DFT results

- ordered AlP0.75As0.25 [Amm2]: GFN1-xTB (tight binding) arithmetic mean of the Voigt and Reuss shear moduli 36.04 GPa, aggregate Young's modulus Y (VRH) 92.17 GPa, ν (Hill average) 0.279, hardness (Vickers, empirical estimate) 5.442 GPa, speed of sound (longitudinal, polycrystalline) 6.633 km s⁻¹, isotropic aggregate VS 3.674 km s⁻¹
- Ta2O5 [Cmmm]: GGA-PBE longest Ta–neighbour distance in the first coordination sphere 2.223 angstrom